Calculated properties

Sn3GeTeSe3 (No. 8) / WC (remark: doubtful: it includes the strain energy of another functional's geometry) / energy of mixing from Sn3GeTe4 and Sn3GeSe4 in the R3m structure 15.80 meV/atom